Computed values

We ran r2SCAN+rVV10 on an iron substitutional on silicon in akimotoite (MgO₃Si) (with 7.14% iron) (remark: doubtful: the run may have ended in a false, metastable or unconverged electronic or spin state) and found that its total spin moment per cell is 4 μB and its maximum spin magnetic moment on a single atom is 3.349 μB. We ran DFT-PBEsol on a neutral Ga vacancy (site 6 of 7) in Ga7N2P3As2 (P1) (28-atom cell) (remark: doubtful) and found that its total spin moment per cell is 0.396 μB and its maximum spin magnetic moment on a single atom is 0.138 μB. We ran DFT-PBEsol on C substituting for N (next to 2 In and 4 Sc) in Sc3InN4 (I4/mmm) (12.5% C) (remark: doubtful) and found that its total spin moment per cell is 0.154 μB and its maximum spin magnetic moment on a single atom is 0.036 μB. When a neutral palladium vacancy (next to 3 Cu, 1 Ni and 8 Pd) in CuNiPd₆ (C2/m, no. 12) (calculated in a cell of 32 atoms) is calculated with WC (remark: doubtful), the total spin moment per cell is 8.651 μB.